{"compound": "BaSc2Zn2", "space_group": "Cmmm", "method": "r2SCAN+SOC", "formation energy [eV per atom]": -0.12}